Calculations on an In vacancy near the interface of Al2O3 on In-terminated InP(001) (1.2 Å into the InP from interface 1, the upper cation-terminated (001) face of InP against Al2O3, at a site bonded to 2 O + 2 P) with TASK (remark: one site in one model; a metastable level in HSE06; the defect moves or rebonds away from this site; includes a wider rearrangement of the stack; not converged with the cell's size; the same calculation in HSE06 missed its lab check) yield a transition level above valence band of InP (+1/0) of 1.09 eV.